Task: estimate the r²SCAN+D3(BJ)-ATM+SOC result for Li substituting for Zn in Nb4ZnSnC2 (P-6m2) (1 in 4).
Answer: DOS near EF (about ±0.4 eV) 0.495 states/eV per atom

Task: estimate the DFT-r2SCAN result for La2Ni2GeP (Amm2).
Answer: DOS near EF (about ±0.4 eV) 0.626 states/eV per atom

Q: What does DFT-r2SCAN give for monoclinic S4VZr(010) (Pc) (t_film = 12.0 Å)?
A: The magnetic moment is 0.17 μ_B/atom.

Task: estimate the PET-MAD-S 1.6 (machine-learned potential) result for hexagonal BeHfSi (P6_3/mmc).
Answer: volume 13.9 Å³/atom

Task: estimate the r²SCAN+SOC result for triclinic In7O12Pb (P1) (middle impurity pair) (remark: doubtful: it includes the strain energy of another functional's geometry).
Answer: binding energy Eb of the defect pair (negative for attraction) -0.474 eV

Q: What does DFT-PBEsol give for monoclinic ordered InAs0.6Sb0.4 (C2/m)?
A: The compression modulus is 64 GPa.

Task: estimate the DFT-r2SCAN result for Ge substituting for O (site 3 of 4) in TaVO5 (Pnma) (1 in 20) (remark: doubtful).
Answer: computed largest Eg near the Fermi energy 1.517 eV

Task: estimate the DFT-HSE06 result for monoclinic MgPt2Si2(010) (C2/m) (t_film = 6.8 Å).
Answer: work function 4.56 eV

Task: estimate the PBEsol+DMFT result for lead incorporated on the tantalum sublattice in tetragonal CrMo2N2Ta (P4mm) (1 of 4 replaced).
Answer: highest long-lived on-site d-electron moment in the paramagnetic (PM) phase 2.312 μ_B and largest instantaneous d-shell moment m_inst 2.814 μ_B

Q: What does DFT-r2SCAN give for cubic AgScZn2(110) (Fm-3m) (t_film = 18.0 Å)?
A: The work function is 3.96 eV.

Task: estimate the MS0 result for a two-dimensional structure of trigonal Bi2Ge2Se5 (P-3m1) (number of layers: 2).
Answer: computed Eg^dir 0.630 eV

Task: estimate the DFT-r2SCAN result for vanadium incorporated on the chromium sublattice (site 2 of 2) in rhombohedral Cr4LaSe8 (R-3m) (1 of 8 replaced) (remark: doubtful: it includes the strain energy of another functional's geometry).
Answer: energy of substitution -0.47 eV

Q: What does DFT-r2SCAN give for a neutral missing antimony atom (next to 2 Al and 2 Ga) in tetragonal ordered Ga0.75Al0.25Sb (P-4m2) (relative to the pure elements, supercell of 32 atoms)?
A: The energy of formation is 3.58 eV.

Q: What does DFT-r2SCAN give for a two-dimensional structure of monoclinic Br2OY2 (C2/m) (number of layers: 2)?
A: The E_vac − E_VBM is 4.33 eV.

Task: estimate the DFT-HSE06 result for triclinic O6Sc2VZn (P1).
Answer: computed HOMO-LUMO energy gap ΔEHL 2.856 eV and maximum spin magnetic moment on a single atom 0.803 μ_B

Q: What does DFT-HSE06 give for monoclinic Ru2Si (C2/m)?
A: The DOS near EF (about ±0.2 eV) is 0.440 states/eV per atom.

Q: What does EAM (force field) give for tetragonal PdPt5(110) (P4/mmm) (t_film = 5.9 Å)?
A: The surface energy is 2.11 J m-2.

Task: estimate the DFT-PBEsol result for tetragonal CrNi5(110) (P4/mmm) (t_film = 8.6 Å) (remark: doubtful: the cells may be in different spin or electronic states, so their differences needn't come from the stated change).
Answer: magnetic moment 0.48 μ_B/atom

Task: estimate the DFT-HSE06 result for tetragonal Ga3Ta5(101) (I4/mcm) (t_film = 11.3 Å).
Answer: computed Eg 0.00 eV

Task: estimate the DFT-PBEsol result for a (001) film of WCr (about 13 Å thick ({110} on the underlying cubic axes)).
Answer: DOS near EF (about ±0.2 eV) 0.825 states/eV per atom

Task: estimate the BEEF-vdW result for a neutral missing platinum atom (next to 6 Ag and 6 Pt) in rhombohedral Ag2Pt3 (R-3m) (supercell of 35 atoms).
Answer: DOS near EF (about ±0.4 eV) 0.835 states/eV per atom

Task: estimate the DFT-PBEsol result for copper incorporated on the iron sublattice in trigonal Ba3Fe2InO9 (P-3m1) (1 of 4 replaced).
Answer: DOS near EF (about ±0.4 eV) 0.333 states/eV per atom, spin polarization ratio near the Fermi energy -5.31 %, total magnetization of the cell 9.403 μ_B and maximum spin magnetic moment on a single atom 2.367 μ_B

Task: estimate the DFT-r2SCAN result for monoclinic Bi3SSb2 (C2/m).
Answer: lattice constant a 7.710 angstrom, cell length b 12.72 angstrom, unit cell dimension c 4.509 angstrom, D_calc 8.349 g/cc, ⟨dNN⟩ 3.068 angstrom and mean interatomic distance between sulfur and its 6 nearest neighbouring atoms 3.053 angstrom

Q: What does LAK give for trigonal ordered K0.5Na0.5GeAs(11-20) (P3m1) (t_film = 3.8 Å)?
A: The computed Eg^dir is 1.150 eV.